Simulation summary

| Compound | Symmetry | Case | Theory | Remark | Result |
|---|---|---|---|---|---|
| zinc-blende InP | - | interstitial H atom adjacent to a Sn substitutional on In, charge 0, C3v symmetry, local vibrational mode: the 4th highest of 4, mostly of atoms other than the defect's H, in a phonon gap | r²SCAN | its lab check passed, but had no case like this | harmonic vibrational frequency 187 cm^-1 |
| a-InGaZnO4 surface at a coverage of 6.9 OH/nm² | - | band of the bend of OH bonded to Ga (one mode per cell) at the reacting site before the step O-SnMe3* + H2O → O-SnMe2(OH)* + CH4 (earlier: SnMe4 binds at O-H and loses Me as CH4), A_cell = 1.2 nm² | r2SCAN+rVV10 | such values missed their lab check in r2SCAN+rVV10; one small patch, and a learned potential made the glass | harmonic frequency 820 cm^-1 |
| hydroxylated monoclinic HfO2(-111), with 2.3 terminal OH and 2.3 bridging OH per nm² | - | band of the Ru-O stretch of OH bonded to Hf and Ru (mixed with the bend of OH bonded to Hf and Ru; one mode per cell) at the reacting site after the step O-H* + Ru(EtCp)(dmpd) → O-Ru(EtCp)* + Hdmpd (dmpd = 2,4-dimethylpentadienyl), 1.3 nm² cell | GGA-PBEsol | such values missed their lab check in r2SCAN+rVV10; the product may have lower forms; less sure, as it couples to atoms that were held | harmonic frequency 493 cm^-1 |
| 4H-SiC | - | interstitial F atom adjacent to a B substitutional on C, 4H polytype, charge +1, Cs symmetry, local vibrational mode: the highest of 2, mainly a stretch of F-B | r²SCAN | may lie within the host's longitudinal optical band | harmonic vibrational frequency 1009 cm^-1; harmonic LVM frequency for ¹⁰B instead of ¹¹B at the defect B site 1032 cm^-1 |
| (101) surface of α-cristobalite SiO2 with 4.9 Q³ silanols/nm² | - | band of the bend of CH bonded to two C and Ru (mixed with the C-C stretch of CH bonded to two C and Ru; the 3rd highest in wavenumber of 6 such; 2 modes per cell) at the reacting site before the step O-Ru(C5H5)(CO)2* + H2O → O-Ru(OH)(CO)2* + CpH (earlier: RuCpEt(CO)2 binds at O-H and loses Et as C2H6), A_cell = 1.6 nm² | rev-vdW-DF2 | such values missed their lab check in r2SCAN+rVV10 | intensity-weighted average harmonic wavenumber 1051 cm^-1 |
| Ge(100)-p(2×2) (clean, buckled dimers) | - | band of the antisymmetric C-H stretch of CH2 bonded to C and N (the higher in wavenumber of 2 such; 2 modes per cell) at the reacting site after the step Hf(NEtMe)4 → Hf(NEtMe)3* + NEtMe*, A_cell = 1.3 nm² | rev-vdW-DF2 | the product may have lower forms | intensity-weighted average harmonic wavenumber 2924 cm^-1 |
| clean Ru(0001) | - | band of the wag of CH2 bonded to three Ru (one mode per cell) at the reacting site after the step Me* → CH2* + H* (earlier: Me is adsorbed alone), A_cell = 1.0 nm² | rev-vdW-DF2 | such values missed their lab check in r2SCAN+rVV10; the product may have lower forms | harmonic frequency 675 cm^-1 |
| hydroxylated (1-102) face of α-Al2O3 with 4.1 singly coordinated and 4.1 multiply coordinated OH groups per nm² | - | gain peak (mostly the O-H stretch of hydrogen-bonded OH bonded to three Al; the 2nd highest in wavenumber of 3 such) in the infrared difference spectrum (after less before, reacting groups only, field normal to the surface, 20 cm-1 line width) of the step O-H* + SiMe3(NMe2) → O-SiMe3* + HNMe2, A_cell = 1.2 nm² | r2SCAN+rVV10 | such values missed their lab check in r2SCAN+rVV10; the product may have lower forms | harmonic frequency 2925 cm^-1 |
| CuAu-type GaInAs2 | - | interstitial H atom adjacent to a S substitutional on As, In and Ga in alternate (001) planes (the real alloy is mostly random), charge 0, Cs symmetry, local vibrational mode: the highest of 5, mainly a stretch of Ga-H | HSE06 at r2SCAN's lattice | - | harmonic frequency calculated in the 64-atom host supercell with one k-point 1677 cm^-1 |
| clean Mo(110) | - | band of the C-C stretch of CH3 bonded to C (2 modes per cell) at the reacting site after the step ZnEt2 → ZnEt* + Et*, A_cell = 1.1 nm² | r2SCAN+rVV10 | such values missed their lab check in r2SCAN+rVV10; the product may have lower forms | intensity-weighted average harmonic wavenumber 994 cm^-1 |
| 2H-MoS2 | P63/mmc | O substitutional on S, 2H polytype, at the measured lattice, charge 0, C3v symmetry, local vibrational mode: the 3rd highest of 3, mostly of atoms other than the defect's O, in a phonon gap | GGA-PBEsol | its lab check passed, but had no case like this | harmonic vibrational frequency 245 cm^-1 |
| β-Si3N4(0001) with 6.0 NH2 and 6.0 NH per nm² | - | band of the rock of NH2 bonded to two Si (one mode per cell) at the reacting site after the step N-MoF5* + N2H4 → N-MoF4(NHNH2)* + HF (earlier: MoF6 binds at N-H and loses F as HF; one surface proton had also moved), 1.5 nm² cell | r2SCAN+rVV10 | such values missed their lab check in r2SCAN+rVV10; the product may have lower forms; less sure, as it couples to atoms that were held | harmonic frequency 747 cm^-1 |